Task: estimate the HSE06 result for CsRuSe2 in C2/c.
Answer: calculated least direct gap 1.25 eV

Task: estimate the HSE06 result for orthorhombic Sr₅Sn₂P₆ in Pbam.
Answer: calculated least direct gap 0.83 eV, calculated band gap with spin-orbit coupling 0.75 eV and calculated least direct gap with spin-orbit coupling 0.82 eV

Q: What does HSE06 give for trigonal K₃Mg₂ZnF₉ in P3̄m1?
A: The calculated least direct gap is 8.58 eV and the calculated band gap with spin-orbit coupling is 8.51 eV.

Q: What does HSE06 give for rhombohedral Fr₂O in R3̄m?
A: The calculated least direct gap is 2.30 eV, the calculated band gap with spin-orbit coupling is 1.59 eV and the calculated least direct gap with spin-orbit coupling is 2.23 eV.

Q: What does HSE06 give for orthorhombic Ba₂P₂O₇ in Amm2?
A: The calculated least direct gap is 6.35 eV and the calculated band gap with spin-orbit coupling is 6.35 eV.

Q: What does HSE06 give for monoclinic K₃Er(SO₄)₃ in Pc (remark: 4f levels left out)?
A: The calculated least direct gap is 7.27 eV.

Q: What does HSE06 give for orthorhombic ZnScInSe₃ in Cmcm?
A: The calculated least direct gap is 1.90 eV and the calculated band gap with spin-orbit coupling is 1.72 eV.

Task: estimate the HSE06 result for trigonal PaPdGeH in P3m1.
Answer: calculated least direct gap 0.58 eV, calculated band gap with spin-orbit coupling 0.32 eV and calculated least direct gap with spin-orbit coupling 0.47 eV

Q: What does HSE06 give for NaCrVSe4 in Pm?
A: The calculated least direct gap is 0.95 eV.

Task: estimate the HSE06 result for monoclinic C₁₅H₁₃N₃O₄ in P2₁.
Answer: calculated least direct gap 2.60 eV and calculated band gap with spin-orbit coupling 2.54 eV

Task: estimate the HSE06 result for monoclinic CaY₂PuN₄ in P2/m.
Answer: calculated least direct gap 0.57 eV

Q: What does HSE06 give for monoclinic K₃Tm(PO₄)₂ in P2₁/m (remark: 4f levels left out)?
A: The calculated least direct gap is 7.15 eV.

Q: What does HSE06 give for Cs2Sn2Te2Se in C2/m?
A: The calculated least direct gap is 0.83 eV, the calculated band gap with spin-orbit coupling is 0.51 eV and the calculated least direct gap with spin-orbit coupling is 0.77 eV.

Q: What does HSE06 give for monoclinic GeSbP in Pm?
A: The calculated least direct gap is 0.65 eV, the calculated band gap with spin-orbit coupling is 0.47 eV and the calculated least direct gap with spin-orbit coupling is 0.58 eV.

Q: What does HSE06 give for monoclinic HfZr₂S₆ in C2/m?
A: The calculated least direct gap is 1.76 eV, the calculated band gap with spin-orbit coupling is 1.70 eV and the calculated least direct gap with spin-orbit coupling is 1.76 eV.

Q: What does HSE06 give for orthorhombic CaZrS₃ in Pnma?
A: The calculated least direct gap is 2.13 eV and the calculated band gap with spin-orbit coupling is 2.04 eV.

Task: estimate the r2SCAN result for trigonal TmYO₂(CN₂) in P3m1 (remark: 4f levels left out).
Answer: calculated least direct gap 4.41 eV

Task: estimate the HSE06 result for triclinic Rb₄PtSi₂O₇ in P1̄.
Answer: calculated least direct gap 4.39 eV, calculated band gap with spin-orbit coupling 4.08 eV and calculated least direct gap with spin-orbit coupling 4.18 eV

Task: estimate the HSE06 result for tetragonal Li₂AcPuF₈ in I4̄.
Answer: calculated least direct gap 3.72 eV

Q: What does r²SCAN+rVV10 give for trigonal Mg₃BiSb in P3m1?
A: The calculated least direct gap is 1.07 eV and the calculated band gap with spin-orbit coupling is 0.09 eV.

Task: estimate the HSE06 result for triclinic C₁₇H₁₄FIO₂S in P1̄.
Answer: calculated least direct gap 3.51 eV, calculated band gap with spin-orbit coupling 3.49 eV and calculated least direct gap with spin-orbit coupling 3.49 eV

Q: What does HSE06 give for monoclinic TcSO₆F in P2₁/c?
A: The calculated least direct gap is 4.43 eV and the calculated band gap with spin-orbit coupling is 4.36 eV.

Task: estimate the HSE06 result for orthorhombic BaCaSi in Pnma.
Answer: calculated least direct gap 0.66 eV and calculated band gap with spin-orbit coupling 0.66 eV

Q: What does HSE06 give for RbCoFeCl6 in C2?
A: The calculated least direct gap is 2.84 eV.

Task: estimate the HSE06 result for tetragonal Tl₂SeBr₂Cl₄ in I4/m.
Answer: calculated least direct gap 2.97 eV, calculated band gap with spin-orbit coupling 2.61 eV and calculated least direct gap with spin-orbit coupling 2.92 eV

Task: estimate the HSE06 result for orthorhombic RbLiHo₂O₄ in Cmcm (remark: 4f levels left out).
Answer: calculated least direct gap 5.18 eV

Task: estimate the HSE06 result for triclinic Ag₂PdIrF₈ in P1̄.
Answer: calculated least direct gap 1.73 eV

Q: What does HSE06 give for triclinic C₁₄H₂₂O₈P₂S₂ in P1̄?
A: The calculated least direct gap is 3.97 eV and the calculated band gap with spin-orbit coupling is 3.90 eV.

Q: What does r2SCAN give for Tl2Cd2(SO4)3 in P213?
A: The calculated least direct gap is 5.09 eV and the calculated band gap with spin-orbit coupling is 4.73 eV.

Task: estimate the HSE06 result for Cs2PdI3Br in Amm2.
Answer: calculated least direct gap 2.25 eV, calculated band gap with spin-orbit coupling 1.85 eV and calculated least direct gap with spin-orbit coupling 2.07 eV

Q: What does HSE06 give for CdGa2I2Br2 in C2/m?
A: The calculated least direct gap is 2.84 eV, the calculated band gap with spin-orbit coupling is 2.49 eV and the calculated least direct gap with spin-orbit coupling is 2.78 eV.

Task: estimate the r2SCAN result for monoclinic CuMnGaSe₃ in Cm.
Answer: calculated least direct gap 0.73 eV